| compound | case | method | remark | result |
|---|---|---|---|---|
| gas-phase pre-insertion complex of MoI4 and SiH2 leading to Mo(SiH2I)I3 | total spin 1 | r2SCAN-D4//ωB97X-D3(BJ) | not checked against measurements | enthalpy minus the summed enthalpies of the isolated reactants, all at 298 K -117.1 kJ/mol |
| AlN | silicon-vacancy pair (Si_Al–v_Al), charge +1, spin 3/2, about C1 symmetry, nucleus: Al with 4 N at 1.87 to 1.89 Å, 1.88 Å from the atom with the most spin | HSE06 hybrid DFT | the ground state is unsure; the isotropic part lacks core polarization | ²⁷Al isotropic hyperfine coupling constant -9.51 MHz; ²⁷Al dipolar hyperfine coupling b (A∥ = a_iso + 2b) 0.39 MHz |